Calculated properties

HSE gives TiPt3Cu2 (P2/m) an atomic volume of 14 Å^3/atom.
HISS predicts that Zr5Rh4Cu(110) surface (P4/mmm, No. 123) (film thickness 7.0 Å) has an electronic density of states near the Fermi level (within about 0.2 eV) of 0.422 states/eV per atom.
LDA gives the Ni_i× defect in RhNi3Se8 (P-3m1, No. 164) (36-atom supercell, referenced to the pure elements) (remark: doubtful: it includes the strain energy of another functional's geometry) a formation energy of 0.0 eV.
GGA-PBEsol gives Bi substituting for Te in Cd3HgTe4 (I-42m) (1 in 16) (remark: doubtful) a cell spin magnetic moment of 0.255 Bohr magnetons and a max. atomic spin moment m_s of 0.057 Bohr magnetons.
r²SCAN predicts that Ta (Fd-3m) has a calculated energy gap of 0.0 eV. Experiment gives Ta (Im-3m) a band gap of 0 eV (a metal, no gap).
rVV10 predicts that an isolated sheet of RhTeCl (C2/m, No. 12) (layer count 2) has a cleaving energy of 0.4 J/m^2.
GGA-PBEsol gives Li3AgBi4Zr2O8Se4 (C222, No. 21) a formation enthalpy of -1.7 eV/atom.
HSE gives the V_C× defect (next to 2 Cr and 4 Ti) in Ti5CrC2N4 (P1, No. 1) (24-atom supercell, referenced to the pure elements) (remark: doubtful: it includes the strain energy of another functional's geometry) a formation energy of 0.9 eV.